r2SCAN meta-GGA gives Pd4Sb3Sr2Zn (space group P-4m2, tetragonal) a width of hyperbolic range of 0.00 eV and a mean interband ε2 from 800 to 2500 nm of 24.
r2SCAN meta-GGA gives Ir5NiZr6 (space group Immm, orthorhombic) a field gradient Vzz (Ni) of -1.21 ×10²¹ V/m², a field gradient's asymmetry (Ni) of 0.32, a quadrupole coupling size (Ni) of 4.76 MHz and a highest NQR line (Ni) of 2.42 MHz.
r2SCAN meta-GGA gives Al2Au4CuZn (space group R-3m, rhombohedral) a field gradient Vzz (Cu) of -0.07 ×10²¹ V/m², a field gradient's asymmetry (Cu) of 0.00, a quadrupole coupling size (Cu) of 0.360 MHz, a highest NQR line (Cu) of 0.180 MHz, a field gradient Vzz (Zn) of 0.06 ×10²¹ V/m² and a field gradient's asymmetry (Zn) of 0.00.
HSE06 hybrid DFT predicts that NaSnO(AsO4) (space group C2/c) has a theoretical least direct gap of 4.17 eV, a theoretical band gap with spin-orbit coupling of 4.17 eV and a theoretical least direct gap with spin-orbit coupling of 4.17 eV.